{"formula": "BaIn", "sg": "P-1", "xc": "DFT-HSE06", "V/N [Å3/atom]": 39}
{"formula": "CaPS₃", "sg": "R3̄, No. 148", "case": "+4.5% uniaxial strain parallel to [11̄00]", "xc": "HSE06+D3", "computed minimum direct band gap [eV]": 3.876, "energy relative to the unstrained structure [meV atom⁻¹]": 8.425, "stress along the uniaxial loading direction (positive for tension) [GPa]": 2.511}